[r2SCAN+rVV10] freestanding (111)-oriented cubic fluorite CeO2 (Fm-3m) film 5 cation layers thick, with 1 H2O taken up on each face per 51 Å² cell (remark: the same calculation in HSE06 missed its lab check; sensitive to the arrangement of H; the k-mesh can miss a band edge): ionization energy from the bulk VBM averaged over both surfaces = 6.72 eV
[RPBE] HF adsorbed on the clean W(110) surface, coverage 0.88 per nm², reacted: split into F (on W) and H (on W), 1 F-H bond opened (remark: the same calculation in r2SCAN+rVV10 missed its lab check; other products may be lower): reaction energy for chemisorption from the gas, with reaction at the surface (negative = exothermic) = -1.45 eV